{"compound": "tetragonal Nb7Se2", "space_group": "I4/mmm, no. 139", "method": "linear response in r2SCAN", "electron-phonon coupling constant λ": 0.76}
{"compound": "trigonal lead(II) chloride", "space_group": "P-3m1, no. 164", "method": "r2SCAN+rVV10", "remark": "without LO-TO splitting", "highest optical phonon frequency at Γ [1/cm]": 185}
{"compound": "tetragonal Cu3Te2", "space_group": "P4mm, no. 99", "method": "r2SCAN+rVV10", "density [g/cm³]": 7.70, "energy relative to competing phases [meV/atom]": 26, "E_coh [eV/atom]": 3.52, "total DOS at the Fermi energy [per eV per atom]": 0.34}
{"compound": "LuCuZnIn", "space_group": "F-43m", "method": "r2SCAN", "cell volume per atom [A^3/atom]": 17.9}